We ran HSE06 on GePd3 (P6_3/mmc, hexagonal) and found that its formation energy is -0.5 eV per atom.
Measurements on TiO (Fm-3m) find a formation enthalpy of -519 kJ/mol (cubic, 298 K). When TiO (Fm-3m) is calculated with MACE-MPA-0 (machine-learned potential), the formation energy is -2.5 eV per atom.